Calculated properties

According to LAK, neutral H_i in zircon-type ScAsO4 [I41/amd, #141] (36-atom supercell, referenced to the pure elements) (remark: doubtful: it includes the strain energy of another functional's geometry) has a defect formation enthalpy ΔHf of 1.45 eV.